First-principles data

Within HISS, a three-Si-backbonded C dangling bond plus OH near the interface between SiO2 and the polar faces of 4H-SiC (0.9 Å into the 4H-SiC from its (000-1) carbon-face interface with SiO2 (interface 2)) (remark: one site in one model; shallow levels aren't counted; a lower structure may be missing; its depth differs with its charge) is found to have a stable net charge throughout the forbidden gap of the 4H polytype of SiC of 0.00 e.